Simulation summary

Task: estimate the LAK ΔSCF on r2SCAN geometries result for an O atom (neighbours Ga at 1.80 Å (which has 4 O), Ga at 1.85 Å (3 O), Zn at 1.91 Å (4 O); 2.83 Å from the defect) at an O vacancy holding two H (charge 0; as two H on metals; the missing O was bonded to 3 Ga; nearest metals Ga at 1.8 Å, Ga at 2.1 Å, Ga at 2.2 Å, Zn at 3.4 Å and Ga at 3.5 Å) in amorphous Ga-Zn oxide (Ga:Zn = 2:1) (remark: not checked against measurements; a learned potential made the glass).
Answer: XPS chemical shift ΔE_b of the O 1s level relative to its mean in the defect-free film -0.43 eV

Q: What does PBEsol ΔSCF on r2SCAN+rVV10 geometries give for an O atom (bonded to 3 Co of the surface) of reacted SOCl2 (split into S (on Co), O (on Co) and 2 × Cl (on Co)) on bare Co(0001) (coverage 1.19 per nm²) (remark: not checked against measurements; other products may be lower)?
A: The BE(O 1s) + Φ(adsorbate-free surface) − BE(O 1s, O bonded to S in SOCl₂ gas) is -4.42 eV.